DFT results

hcp Ru(11-20) with one adsorbed H atom per cell, 80 Å² surface cell | r2SCAN | mean Ru-H bond length between added atoms and the substrate: 1.79 Å